First-principles data

| crystal | space group | system | theory | remark | result |
|---|---|---|---|---|---|
| FeF4 | I-42m | - | PBEsol+SOC | - | net magnetic moment 0.80 μB per atom |
| Ni$_{2}$Lu Laves phase | - | at the lattice parameters of PuNi$_{2}$ | PBEsol | - | density of states within about 0.2 eV of the Fermi level 0.637 states/eV per atom; shear modulus (Hill average) 60.50 GPa; Young's modulus (Hill average) 158.8 GPa; elastic constant C11 200.9 GPa; elastic constant C12 111.0 GPa; elastic constant C44 73.82 GPa |
| C$_{11}$H$_{20}$N$_{2}$O$_{3}$ | P1 | - | r2SCAN+D3(BJ) | doubtful | hole mass (harmonic mean over directions) 4.041 m_e |
| RuAu$_{2}$Br$_{6}$ | R-3 | - | SevenNet-l3i5 (machine-learned potential) | doubtful: it includes the strain energy of another functional's geometry | formation energy -0.18 eV per atom |